First-principles data

Task: estimate the DFT-r2SCAN result for Mg2SiS4 (I-42m).
Answer: distance to the next valence band 0.25 eV

Q: What does r²SCAN+rVV10 give for tetragonal SmAuSb2 (P4/nmm)?
A: The wavelength (dip in reflectance) is 670 nm and the reflectance (dip in reflectance) is 53 %.

Q: What does r²SCAN+U+rVV10 give for monoclinic MnH2F6 (C2/c)?
A: The mean electron effective mass is 28.00 m_e.

Q: What does DFT-r2SCAN give for Bi2W2O9 (Pbcn)?
A: The mean electron effective mass is 1.60 m_e.

Q: What does r²SCAN shifted to the HSE06 gap give for AgMgAsO4 (I-4)?
A: The refractive index at long wavelengths is 1.67, the electronic permittivity is 2.80, the refractive index at 589 nm is 1.70, the birefringence at long wavelengths is 0.008, the birefringence at 589 nm is 0.008 and the Abbe number is 41.

Task: estimate the DFT-r2SCAN result for monoclinic VNi2Pt8 (C2/m).
Answer: states at Fermi level with spin-orbit coupling 0.99 per eV per atom and cohesive energy with spin-orbit coupling 5.22 eV/atom

Task: estimate the DFT-r2SCAN result for orthorhombic AgMnSnS4 (Imma).
Answer: mean electron effective mass 0.49 m_e

Q: What does DFT-r2SCAN give for monoclinic Tl3Pu2VS6 (C2/m)?
A: The computed band gap is 0.00 eV.